Simulation summary

formula & space group & case & method & wavenumber of the lowest-lying optical phonon at the Brillouin zone centre (negative if imaginary) [cm^-1] \\
\hline
ordered Nb0.5Ta0.5Al & Cmmm, no. 65 & - & SevenNet-0 (machine-learned potential) & 88.89 \\
TiPdAu & I4mm, no. 107 & ε_biax = -1.5% in the (110) plane, all other strains zero & GGA-PBEsol & 139.9 \\
In5AlAs3Bi3 & P3m1, no. 156 & -3% uniaxial strain parallel to [11-20] & N12 & 15.61 \\
ZrTiAg & I4mm, no. 107 & -1% uniaxial strain parallel to [100] & PET-OMat-S (machine-learned potential) & 114.0 \\
CdMg3S3Se & Pmm2 & - & WC & 54.47 \\
BaCaAu4Si4 & Cmmm & - & r²SCAN & 17.74 \\
ordered PbS0.5Se0.5 & I41/amd, no. 141 & - & LDA & 39.83 \\
ordered Hf0.75Zr0.25 & Pm-3m, no. 221 & - & MACE-MPA-0 (machine-learned potential) & 80.17 \\